Simulation summary

At the revPBE level, BaNiPdAs2 (space group P2_1/m, no. 11) (1/1 superlattice) (remark: doubtful: it includes the strain energy of another functional's geometry) shows a formation energy of -0.64 eV per atom.

According to RPBE+D3, a sheet of BiSbSTe2 (remark: doubtful) has an ionization potential of 5.12 eV.

According to GGA-PBEsol, CuAu-ordered GaSb0.5As0.5 (1/1 superlattice) has a density of 5.458 g/cm³, a mean distance to the nearest neighbour of 2.523 Å, a lattice constant a of 4.167 Å, a lattice constant c of 5.889 Å, a mean distance from Sb to its 4 nearest neighbours of 2.612 Å and a mean distance from As to its 4 nearest neighbours of 2.493 Å.

At the PET-OMat-S (machine-learned potential) level, Cd2MgZnSeTe3 (space group Pm, no. 6) (1/1 superlattice) shows a volume of 32.3 Å³ per atom.

At the PW91 level, MoWN2 (space group P-3m1) (1 + 1 superlattice) shows a density of states within about 0.4 eV of the Fermi level of 0.465 states/eV per atom.

At the GGA-PBE level, InGaSb2 (space group P-4m2) (2 + 2 superlattice) shows a volume of 33.2 Å³ per atom.

According to GGA-PBEsol, ZnCdHg2S4 (space group Pm, no. 6) (1/1 superlattice) has a volume of 23.6 Å³ per atom.

According to HSE06@PBE, B1 silver monochloride has a calculated band gap of 2.34 eV. In the lab, AgCl (Fm-3m) shows a band gap of 3.3 eV (rock-salt, indirect).

At the GGA-PBEsol level, ordered Cd0.5Hg0.5Te (space group P3m1, no. 156) shows a volume of 34.6 Å³ per atom.

At the PET-OMat-S+D3(BJ) (machine-learned potential) level, In2MgZnSi2N6 (space group P1) (1 + 1 superlattice) shows an elastic Debye temperature of 581.3 K.

According to PET-OMat-S (machine-learned potential), TcNi (space group P4/mmm) (3 + 3 superlattice) has a volume of 12.7 Å³ per atom.

According to GGA-PBE, Cd3ZnTeSSe2 (space group Pm) (1 + 1 superlattice) (remark: doubtful: it includes the strain energy of another functional's geometry) has a formation energy of -0.57 eV per atom.

At the PBE+D3(BJ) level, SnSi2GeO8 (space group P-4m2, no. 115) (1/1 superlattice) shows a mean electron effective mass of 0.54 electron masses.

At the GGA-PBE level, HfZrTi2Si4 (space group P-1) (2 + 2 superlattice) shows a density of states within about 0.4 eV of the Fermi level of 0.366 states/eV per atom.

According to r²SCAN+rVV10, ZrTiN2 (space group C2/m) (remark: doubtful: it includes the strain energy of another functional's geometry) has a formation energy of -2.01 eV per atom.

At the GGA-PBEsol level, SnPbSi4Ge6 (space group Pmm2) (2 + 2 superlattice) shows a mean distance from Pb to its 4 nearest neighbours of 2.679 Å.